Crystal, Symmetry, Case, Method, Result
Mg6Ge2Si, "Immm, #71", "(001) surface plane, top layer a half-occupied layer of Mg2Si, then Mg2Ge", DFT (r2SCAN), computed E_g(surface) 0.43 eV
β-Ta2N, -, "(11-21) surface plane, top layer a half-occupied layer of N, then 3 Ta", DFT (r2SCAN), Δz of surface N (positive away from the slab center) -0.18 Å
SrCaRhSi, R3m, -, r2SCAN+rVV10, NN Rh–Si separation 2.38 Å; NN Ca–Si separation 3.07 Å; NN Sr–Rh separation 3.22 Å
LiH, -, "hydrogen diffusion via vacancies, rock-salt, singly positive", CCSD(T) embedded in RPA+, migration energy for a single jump over the shortest distance (2.83 Å) 0.57 eV